DFT results

Compound & Symmetry & System & Theory & Result \\
\hline
CoPdNi2 & I-4m2 & neutral Ni on the Co site, 32-atom supercell & r2SCAN meta-GGA & average outward relaxation of the first-neighbor shell around the defect 0.002 Å; largest atomic shift in the host crystal 0.015 Å \\
LaRh6Si3Sb & P-6m2 & neutral Rh-site vacancy (4-fold site), 33-atom supercell & r2SCAN meta-GGA & average outward relaxation of the first-neighbor shell around the defect 0.010 Å; largest atomic shift in the host crystal 0.177 Å \\
Ca2Pd2Ga & C2/c & - & DFT (PBEsol) & calculated energy band gap 0.0 eV \\
Ir3PtAl4 & P4/mmm & - & MVS & N(E) within ~0.4 eV of E_F 0.155 states/eV per atom \\
TiMoAl4 & I-4m2 & - & HISS & N(E) within ~0.4 eV of E_F 0.282 states/eV per atom \\
MgCuP & P63mc & (10-10) surface, 6.8 Å film & r2SCAN meta-GGA & γ_surf 1.3 J/m2 \\
WAl4 & Cm & Al-site Zn (site 4 of 7), 1 out of 24 & SCAN & N(E) within ~0.4 eV of E_F 0.345 states/eV per atom \\
ordered In0.5Ga0.5Bi & - & film with its surfaces parallel to the (110) planes, thickness: approx. 13 Å, indexing: ordered cell, substitution: Sb for outermost Bi & HSE03 & workfunction 4.2 eV \\